Formula, Space group, Functional, Remark, Energy of mixing from KCuC2 and KCuSi2 in the P4/mmm structure [meV/atom]
CCuKSi, "P4mm, #99", rVV10, doubtful: it includes the strain energy of another functional's geometry, 208.0